Simulation summary

[PBEsol] La2O2Se (P-3m1, No. 164), [0001] axis strained uniaxially by -1%: calculated smallest direct gap = 2.587 eV
[PBE] ZnIn2O4, sheet (remark: doubtful): work function = 6.3 eV